First-principles data

Compound & Symmetry & System & Method & Calculated smallest direct gap [eV] \\
\hline
GeSi$_{2}$O$_{6}$ & No. 21 & under biaxial strain of +3% in the (001) plane & HSE06@PBE & 6.559 \\